{"compound": "Mg2CdO3", "space_group": "Immm", "method": "r²SCAN+rVV10, averaged at 300 K", "mean hole mass [mₑ]": 1.38}
{"compound": "B3 beryllium telluride", "method": "Boltzmann equation in r²SCAN+rVV10", "share of the lattice thermal conductivity that is tunnelling between modes at 300 K by the Boltzmann equation in r2SCAN [%]": 0.26, "ratio of the best direction's lattice thermal conductivity to the worst's at 300 K by the Boltzmann equation in r2SCAN": 1.00, "lattice thermal conductivity in its worst direction at 300 K by the Boltzmann equation in r2SCAN [W/(m K)]": 83.41, "mean width of the phonons, as a share of their frequency, at 300 K by the Boltzmann equation in r2SCAN [%]": 0.20, "mean lattice thermal conductivity at 300 K by the Boltzmann equation in r2SCAN [W/(m K)]": 83.41}
{"compound": "HoNiCu4", "space_group": "P-6m2", "method": "PBEsol", "volume [Å³/atom]": 14}
{"compound": "InAlO2", "space_group": "R-3m", "method": "r²SCAN+rVV10", "density [g/cm³]": 6.21, "energy above competing phases [meV/atom]": 60, "cohesive energy [eV/atom]": 5.47, "states at Fermi level [per eV per atom]": 0.00}
{"compound": "Al4V2O9", "space_group": "P-3c1", "method": "r²SCAN+U", "formation energy [eV/atom]": -3.1}
{"compound": "Pb4As3", "space_group": "R-3m", "system": "(0001) slab", "method": "r²SCAN+rVV10", "surface energy [J/m2]": 0.3}
{"compound": "YMgAl", "space_group": "P-62m", "method": "r²SCAN", "volume [Å³/atom]": 24}
{"compound": "CsTlHg2Se4", "space_group": "I-42m", "system": "non-spin-polarized", "method": "HSE06", "density [g/cm³]": 6.56}